Calculated properties

[HSE06 on r2SCAN geometries] GaAs (space group F-43m) doped with Sc to 1.4×10²¹ cm⁻³ (6.25% substitution of Ga), periodic array of neutral dopants, at the undoped r2SCAN lattice, no spin-orbit coupling (remark: not checked against measurements): first moment of the second-lowest Sc d-derived conduction-band level, measured from the VBM = 4.18 eV, bottom of the second-lowest Sc d level in the conduction band above the valence band edge = 4.17 eV, second-lowest Sc d CB-level top, E − E_VBM = 4.19 eV, filling fraction of the second-lowest-lying Sc d state in the conduction band = 0.0 %, Sc weight of the second-lowest Sc d level in the CB = 52 %